DFT results

We ran DFT-PBEsol on Pt₂TaSSe₅ (space group #156) and found that its density of states within about 0.2 eV of the Fermi energy is 0.299 states/eV per atom.